First-principles data

[v2-sregTM] hexagonal La6CoSn2 in P-62m: density of electronic states g(E) within roughly 0.2 eV on either side of the Fermi level = 1.373 states/eV per atom
[DFT-r2SCAN] Ca8Zn6AlCd in Cmmm: ΔE_f = -0.24 eV atom⁻¹